DFT results

According to HSE06, Mg on Al's site next to N on O's site in rhombohedral LaAlO3 (R-3c) (remark: Mg_Al–N_O(+1) is lower with its parts further apart; the host may rearrange around N_O(+2)) has a binding energy (positive if they attract) (Mg_Al(-1) + N_O(+2) → Mg_Al–N_O(+1)) of 0.38 eV.
At the HSE06 level, Ca on Zr's site next to N on O's site in monoclinic ZrO2 (P21/c) shows a binding energy (positive if they attract) (Ca_Zr(-2) + N_O(+4) → Ca_Zr–N_O(+2)) of 2.28 eV and a binding energy (positive if they attract) (Ca_Zr(-2) + N_O(-1) → Ca_Zr–N_O(-3)) of -0.64 eV.